Calculated properties

At the r²SCAN with HSE06 band edges level, a Ru dopant on a Sr site in cubic SrTiO₃ in Pm3̄m, no. 221 (under the most favourable growth conditions for the dopant, Δμ_Ru = 0 eV and Δμ_Sr = -5.46 eV relative to the elemental phases) (remark: not checked against measurements) shows a formation energy at the VBM for charge state +4 of -3.95 eV, a formation energy at the VBM for charge state +3 of -3.07 eV, a formation energy at the VBM for charge state +2 of -1.96 eV, a formation energy at the VBM for charge state +1 of -0.14 eV, a formation energy at the VBM for charge state 0 of 2.14 eV and a formation energy at the VBM for charge state -1 of 5.42 eV.

According to ωB97M-V//ωB97X-D3(BJ), the gas-phase dissociation ScCl3(PH3)⁻ → ScCl3⁻ + PH3 (remark: not checked against measurements) has a reaction energy for dissociation at 0 K of 0.11 eV.

According to r²SCAN+rVV10, a freestanding (001)-oriented tetragonal ZrO₂ (P42/nmc) thin film with a thickness of 4 cation layers (Miller indices based on a 3.6 × 3.6 × 5.2 Å unit cell, relaxed in-plane lattice constants, areas taken before relaxation, unpassivated) (remark: not checked against measurements; the film left that phase as it relaxed, and what it became depends on the search) has a lower principal in-plane strain from the bulk's lattice (positive if tensile) of -6.72 %, a higher principal in-plane strain from the bulk's lattice (positive if tensile) of 7.43 % and an energy gained by relaxing the in-plane lattice of 174.7 meV per cation.

According to PBE0-D3(BJ)//ωB97X-D3(BJ), the gas-phase dissociation HfCl4(NHMe2) → HfCl4 + HNMe2 (remark: not checked against measurements) has an energy required to break the bond at T = 0 K of 1.10 eV.

At the HSE level, interstitial O in a stack of monoclinic HfO2(010) between TiN(001) electrodes (2.1 Å from the electrode's outer plane at interface 1, 9.4×10¹³ per cm²) (remark: one site in one model; the defect moves or rebonds away from this site; includes another atom's leaving its site; includes a wider rearrangement of the stack; only its sign was checked against measurements) shows a ΔSBH for electrons (positive = increase in effective work function) of 0.65 eV.

At the vdW-DF2 level, MeNH2 adsorbed on bare Rh(111) (coverage 1.01 per nm², intact) shows a length of the shortest adsorbate-to-surface N-Rh bond of 2.23 angstrom.

According to RPBE, Si segregant at the Ti-terminated Rh(111)/TiN(111) coincidence interface (solute coverage 1 atom per 1.00 nm², 16:13 coincidence cell, 13.9° rotation, TiN strained -0.4% and -0.4%) (remark: the same calculation in r2SCAN missed its lab check; an idealized interface, with no sites tried inside the TiN; the conductor would break within itself first) has a Rice-Wang change in work of separation per solute atom, solute on the Rh fracture surface (negative if embrittling) of -0.54 eV.

According to PBEsol + Landauer transport, the asymmetric 77° grain boundary (9 -5 -4 -3)/(-3 8 -5 -7) in hcp Ru (remark: the same calculation in r2SCAN missed its lab check) has a specific resistance of 0.706 fΩ m², an average electron reflection coefficient, incident from the (9 5̄ 4̄ 3̄) grain of 51.0 %, an average electron reflection coefficient, incident from the (3̄ 8 5̄ 7̄) grain of 54.6 % and a Landauer conductance divided by cross-sectional area of 0.7479 ×10¹⁵ S/m².

At the GGA-PBEsol level, a Ge dopant on a Zn site in rhombohedral ZnInGaO₄ in R3m, no. 160 (ordered cell, defect charge +2) (remark: its small supercell probably lowers the symmetry) shows a nearest-neighbor Ge–O distance (3 O atoms) of 1.82 angstrom, a Ge–O bond-stretching force constant (3 nearest O neighbours) of 14.9 eV/Å², a Ge–O distance (4th nearest O atom) of 1.84 angstrom, a bond-stretching force constant k between Ge and its 4th closest O atom of 12.4 eV/Å², a Ge–O distance (5th nearest O atom) of 2.37 angstrom and a bond-stretching force constant k between Ge and its 5th closest O atom of -2.5 eV/Å².

According to r²SCAN+rVV10, an isolated slab with 6 metal-atom layers built from bulk ferroelectric Pca21 HfO₂ in the (001) orientation (polar axis ∥ c, per 1×2 cell of 52 Å²: 2 OH⁻ on the positive face, 2 H⁺ on the negative face, 2 Al-for-Hf substitutions, 1 O vacancy, with Al in the surface cation layer at the negative end of the polarization) (remark: not checked against measurements) has an E_sol (α-Al2O3 and m-HfO₂ references) of 0.009 eV per Al.

At the r²SCAN-D4//rev-vdW-DF2 level, solid C8H12GeO8 (SMILES CC(=O)[O][Ge]([O]C(C)=O)([O]C(C)=O)[O]C(C)=O) (molecular crystal, sp. gr. P4̄21c, Z(primitive) = 2, assumed isotypic with the Si analogue) (remark: the same calculation in rev-vdW-DF2 missed its lab check on differences between like compounds) shows a static-lattice sublimation energy of 111.5 kJ/mol, an enthalpy of sublimation at 298 K of 105.8 kJ/mol and a D4 London dispersion contribution to the sublimation energy (no vibrations) of 56.1 kJ/mol.

At the PBE0-D3(BJ)//ωB97X-D3(BJ) level, the gas-phase dissociative electron attachment e⁻ + W(CO)5(CNMe) → W(CO)4(CNMe)⁻ + CO (CNMe: methyl isocyanide) (remark: not checked against measurements) shows a thermodynamic threshold (T = 0 K) of 0.27 eV.